Relaxed structures from a DFT study of Zr on Hf's site next to interstitial N in HfO2 (P21/c)

They can include metastable forms, forms that only their symmetry keeps from distorting, and reference structures, such as a clean host or a free molecule. Many lattices were held, and may come from another functional. Learned potentials proposed many of the starting structures, and made any amorphous part.

A supercell with the defect (47 Hf, 1 N, 96 O and 1 Zr atoms, net moment 1 μB), relaxed in HSE06:
145
Lattice="-4.2489 10.3633 -5.2169 4.2489 10.3633 5.2169 11.0918 -5.1816 -5.2374" pbc="T T T"
Hf 7.744 5.384 -8.928
O 6.181 6.513 -7.969
O 6.644 3.851 -7.728
O 6.641 9.028 -7.729
O 3.395 6.098 -7.123
O 8.455 0.86 -7.031
O 8.487 6.042 -7.045
O 8.476 11.229 -7.044
Hf 5.088 4.979 -6.768
Hf 5.076 10.14 -6.745
Zr 2.165 7.569 -6.408
Hf 7.299 2.381 -6.315
Hf 7.321 7.556 -6.326
O 9.01 -1.723 -6.03
O 3.888 3.508 -6.006
O 9.023 3.455 -6.041
O -1.186 8.636 -6.024
O 3.883 8.621 -5.987
O 9.036 8.643 -6.046
O 10.852 -3.936 -5.356
O 5.786 6.449 -5.361
O 10.847 6.432 -5.357
O 10.859 11.622 -5.356
O 5.737 1.264 -5.349
O 10.843 1.251 -5.333
O 0.674 6.445 -5.335
O 0.63 11.619 -5.34
O 5.728 11.629 -5.34
O 6.209 3.93 -5.117
O 1.118 9.126 -5.13
O 6.224 9.13 -5.128
O 3.211 6.448 -4.664
O 8.048 1.72 -4.426
O 8.054 6.914 -4.428
O -2.185 12.075 -4.404
O 2.904 12.149 -4.41
O 8.048 12.085 -4.446
Hf 9.761 -2.382 -4.153
Hf 9.77 2.803 -4.159
Hf 9.767 7.996 -4.156
Hf 9.764 13.17 -4.162
Hf 4.642 2.814 -4.138
Hf -0.426 7.979 -4.138
Hf 4.681 8.022 -4.119
Hf -0.462 13.159 -4.13
Hf 4.651 13.18 -4.147
Hf 6.872 0.223 -3.714
Hf 11.985 0.218 -3.712
Hf 6.875 5.405 -3.714
Hf 11.982 5.391 -3.726
N 2.653 7.309 -3.733
Hf 1.789 10.589 -3.708
Hf 6.873 10.597 -3.707
Hf 11.991 10.584 -3.716
Hf 6.875 15.758 -3.734
Hf 1.691 5.323 -3.613
O 3.612 9.699 -3.483
O 8.569 -0.895 -3.403
O 8.591 4.316 -3.44
O -1.626 9.477 -3.416
O 8.592 9.507 -3.435
O 3.486 14.692 -3.42
O 8.587 14.661 -3.43
O 3.43 4.238 -3.337
O 10.42 6.515 -2.75
O 5.297 16.883 -2.762
O 5.304 1.331 -2.738
O 10.408 1.327 -2.729
O 0.124 6.488 -2.69
O 5.29 6.509 -2.731
O 0.2 11.694 -2.727
O 5.331 11.735 -2.718
O 10.42 11.706 -2.747
O 5.774 -1.331 -2.538
O 0.641 3.825 -2.49
O 5.788 3.846 -2.509
O 10.899 3.842 -2.529
O 0.687 9.023 -2.514
O 5.805 9.023 -2.51
O 10.895 9.03 -2.522
O 0.671 14.212 -2.503
O 5.79 14.235 -2.502
O 2.49 0.857 -1.809
O 7.601 0.856 -1.806
O 12.728 6.049 -1.844
O 7.611 6.054 -1.827
O 2.485 11.217 -1.791
O 7.627 11.256 -1.826
O 2.507 16.42 -1.814
O 2.421 5.898 -1.67
Hf 9.329 4.967 -1.557
Hf 9.334 10.155 -1.551
Hf 4.211 -0.204 -1.536
Hf 4.211 4.932 -1.503
Hf -0.918 4.969 -1.507
Hf -0.885 10.136 -1.537
Hf 4.222 10.169 -1.543
Hf -0.892 15.335 -1.532
Hf 4.216 15.324 -1.53
Hf 1.324 2.361 -1.073
Hf 6.441 2.381 -1.096
Hf 11.548 2.372 -1.108
Hf 1.336 7.536 -1.101
Hf 6.43 7.551 -1.098
Hf 11.551 7.552 -1.115
Hf 1.314 12.738 -1.092
Hf 6.442 12.75 -1.088
Hf 1.336 17.924 -1.083
O 3.072 8.604 -0.865
O 3.06 3.403 -0.788
O 8.162 3.463 -0.825
O 13.27 3.46 -0.836
O 8.15 8.648 -0.828
O 3.037 13.82 -0.819
O 4.87 6.435 -0.116
O 9.983 6.439 -0.146
O 4.871 11.624 -0.123
O 0.232 3.918 0.119
O 5.35 3.929 0.107
O 10.467 3.925 0.085
O 0.247 9.097 0.094
O 5.353 9.11 0.1
O 10.463 9.113 0.087
O 0.244 14.293 0.108
O 5.322 14.281 0.115
O 0.242 19.464 0.11
O 2.049 6.936 0.818
O 7.177 6.904 0.782
O 12.3 6.888 0.753
O 2.052 12.088 0.795
O 7.185 12.073 0.782
O 2.087 17.26 0.795
Hf 8.885 7.997 1.041
Hf 3.787 7.985 1.067
Hf 3.764 13.155 1.075
Hf 6.008 5.4 1.52
Hf 6.003 10.576 1.511
O 2.615 4.318 1.794
O 2.625 9.509 1.776
O 7.721 9.493 1.793
O 2.604 14.67 1.808
O 4.445 6.52 2.488
O 4.44 11.692 2.487
O 4.921 9.025 2.714
Hf 3.353 10.145 3.678
